Simulation summary

Ag<sub>3</sub>VSe<sub>4</sub> (P-43m, #215), neutral Se interstitial, vs. pure elements, 32 atoms/cell; r2SCAN+D3(BJ) (remark: doubtful: this method may have relaxed the cell to another structure than the given one); formation energy 1.01 eV
Ba<sub>4</sub>Au<sub>5</sub>Ge<sub>3</sub> (Cm, #8), neutral Ba vacancy (next to 6 Au, 1 Ba and 6 Ge), vs. pure elements, 36 atoms/cell; PBEsol; formation energy 2.98 eV
YZnAsO (R-3m, #166), neutral Y vacancy, vs. pure elements, 32 atoms/cell; MACE-MPA-0 (machine-learned potential); formation energy 5.38 eV
Sc<sub>4</sub>InAl<sub>2</sub>N<sub>7</sub> (Cm, #8), neutral antisite In on the Al sublattice (site 2 of 2), vs. pure elements, 42 atoms/cell; HSE06 (remark: doubtful: it includes the strain energy of another functional's geometry); formation energy 3.13 eV
AgRhGeS<sub>4</sub> (Imma, #74), neutral Rh vacancy, vs. pure elements, 28 atoms/cell; r2SCAN; formation energy 4.75 eV
Cd2Zn2Se3Te (Pm), neutral Cd-on-Te antisite (next to 1 Cd and 3 Zn), 32-atom cell, from the pure elements; r2SCAN+D4 (remark: doubtful: it includes the strain energy of another functional's geometry); formation energy 3.35 eV
CaPd<sub>2</sub>GaGe (P4/nmm, #129), neutral Ga interstitial, vs. pure elements, 30 atoms/cell; HSE06 (remark: doubtful: it includes the strain energy of another functional's geometry); formation energy 1.46 eV
CaH<sub>2</sub>CdO<sub>2</sub>Cl<sub>2</sub> (P3m1, #156), neutral antisite Ca on the Cd sublattice, vs. pure elements, 32 atoms/cell; PET-OMat-S (machine-learned potential); formation energy -4.19 eV
Zr12AgAl3 (P4/mmm), neutral Ag-on-Zr antisite (site 2 of 5), 32-atom cell, from the pure elements; HSE06 (remark: doubtful: it includes the strain energy of another functional's geometry); formation energy 0.35 eV
Bi<sub>3</sub>Te<sub>2</sub>Se (P-3m1, #164), neutral antisite Te on the Se sublattice, vs. pure elements, 36 atoms/cell; optB88-vdW (remark: doubtful: it includes the strain energy of another functional's geometry); formation energy 0.60 eV
La<sub>8</sub>Ru<sub>3</sub>Pt<sub>2</sub> (P-1, #2), neutral antisite La on the Ru sublattice (7-fold site), vs. pure elements, 26 atoms/cell; vdW-DF2 (remark: doubtful: it includes the strain energy of another functional's geometry); formation energy 1.63 eV
LaPt<sub>2</sub>Al<sub>3</sub> (P6/mmm, #191), neutral Pt vacancy, vs. pure elements, 36 atoms/cell; HSE06 (remark: doubtful: it includes the strain energy of another functional's geometry); formation energy 2.57 eV
ordered Hf<sub>0.8</sub>Zr<sub>0.2</sub>S<sub>0.2</sub>Se<sub>1.8</sub> (P3m1, #156), neutral Hf vacancy (site 1 of 4), vs. pure elements, 45 atoms/cell; r2SCAN+D3(BJ)-ATM; formation energy 8.19 eV
Nb2SSeTe2 (P3m1), neutral Se vacancy, 24-atom cell, from the pure elements; HSE06+D3(BJ) (remark: doubtful: it includes the strain energy of another functional's geometry); formation energy 2.87 eV
ordered Hf<sub>2.5</sub>Ti<sub>2.5</sub>Ge<sub>3</sub> (Amm2, #38), neutral Hf vacancy (next to 5 Ge, 6 Hf and 4 Ti), vs. pure elements, 32 atoms/cell; SevenNet-l3i5 (machine-learned potential); formation energy 2.20 eV
BaMgAu (P31m, #157), neutral Mg interstitial, vs. pure elements, 27 atoms/cell; MS1 (remark: doubtful: it includes the strain energy of another functional's geometry); formation energy 1.26 eV
RaSr<sub>2</sub>S<sub>3</sub> (P-3m1, #164), neutral Ra vacancy, vs. pure elements, 24 atoms/cell; r2SCAN+D3(BJ); formation energy 7.65 eV
TaCo (P6<sub>3</sub>/mmc, #194), neutral antisite Co on the Ta sublattice (16-fold site), 36-atom supercell, Co-rich conditions; HSE06 (remark: doubtful: it includes the strain energy of another functional's geometry); formation energy 1.85 eV
4H-GeC (P63mc), neutral Ge vacancy (site 2 of 2), 32-atom cell, Ge-rich; LDA (remark: doubtful: it includes the strain energy of another functional's geometry); formation energy 6.72 eV
Cd<sub>2</sub>Zn<sub>4</sub>SeTe<sub>5</sub> (P3m1, #156), neutral Te vacancy (site 2 of 5), vs. pure elements, 36 atoms/cell; r2SCAN+D3(BJ); formation energy 3.46 eV
Ta<sub>7</sub>W<sub>5</sub> (Cmmm, #65), neutral antisite Ta on the W sublattice (next to 8 Ta), 24-atom supercell, W-rich conditions; r2SCAN+SOC (remark: doubtful: it includes the strain energy of another functional's geometry); formation energy 0.44 eV
K2SnSeTe (P-1), neutral Sn-on-Se antisite, 30-atom cell, from the pure elements; rev-vdW-DF2; formation energy 3.10 eV
AgAu<sub>3</sub>Sn (C2/c, #15), neutral Ag vacancy, vs. pure elements, 30 atoms/cell; PBEsol; formation energy 0.42 eV
MgZn<sub>6</sub>Te<sub>7</sub> (R3m, #160), neutral Te vacancy (site 3 of 7), vs. pure elements, 42 atoms/cell; PBEsol; formation energy 3.22 eV